Simulation summary

At the r2SCAN+rVV10 level, an MFM capacitor at V = 0 (film: Pca21 Hf0.5Zr0.5O2 (001), both electrodes: IrO2 (100) with O termination) (8 cation planes thick, ordered alloy, rutile IrO2 strained to fit the film, abrupt single-domain model, polarization counted from cubic fluorite, with 1/2 N added for each outermost cation at its top interface, polarized toward the top interface, at the interface that the polarization points toward) (remark: not checked against measurements; the film reconstructed here) shows an areal density of N-N bonds of 1.3 per nm², a shortest length of N-N bonds of 1.16 Å and a mean length of N-N bonds of 1.16 Å.